Simulation summary

1. La-Pd-Ga compound La2Pd4Ga5 (space group Fmmm, #69): r2SCAN meta-GGA E_form -0.81 eV/atom